DFT results

formula & symmetry & method & result \\
\hline
RbBeAuS$_2$ & Cccm, No. 66 & r2SCAN meta-GGA & formation energy -0.99 eV/atom \\
BaSn$_6$ & Cmcm, No. 63 & r2SCAN meta-GGA & net magnetic moment 0.00 μB/atom \\
Y$_2$InGe$_2$ & P4/mbm, No. 127 & DFT (PBE) & net magnetic moment 0.00 μB/atom \\
FeTiSiO$_5$ & C2/c, No. 15 & a test of r²SCAN+U's magnetic order (no splitting calculated) & mean altermagnetic splitting in HSE06 0.000 eV \\
ordered Na$_{0.5}$Li$_{0.5}$BaP & Ibam, No. 72 & HSEsol & net magnetic moment 0.00 μB/atom \\
NaClF2 & P3121 & Slack's formula on r²SCAN's elastic constants & lattice thermal conductivity at 300 K by Slack's formula 0.1 W/(m K) \\
YPtAs & P6$_3$mc, No. 186 & r2SCAN meta-GGA & formation energy -1.36 eV/atom \\
Ba3Hg2Cd6Zn4 & I4/mmm & r2SCAN meta-GGA & density 7.43 g/cm³; energy above competing phases 41 meV/atom; cohesive energy 1.59 eV/atom; states at Fermi level 0.65 per eV per atom \\
LiScTe$_2$ & P$\bar{3}$m1, No. 164 & r2SCAN meta-GGA & volume 25.8 Å³/atom \\
Cs$_2$SiAs$_2$ & Ibam, No. 72 & DFT (PBE) & calculated band gap 1.04 eV \\
triclinic cesium hydrogen sulfate & #1 & the Bethe-Salpeter equation (on r²SCAN's bands) & binding energy of the lowest singlet exciton by the Bethe-Salpeter equation 1.585 eV; height of the first bright exciton above the lowest singlet 676 meV; total oscillator strength of the first bright exciton 0.14 per nm³; best-polarised oscillator strength of the first bright exciton 0.4 per nm³; height of the lowest singlet exciton above the lowest triplet 381.8 meV \\
DyPtSn & P$\bar{6}$2m, No. 189 & DFT (PBE) & formation energy -1.08 eV/atom \\